Computed values

PBEsol gives ordered TiSi₀.₇₅Ge₀.₂₅ [C2/m] an atomic volume of 14.5 Å³ per atom.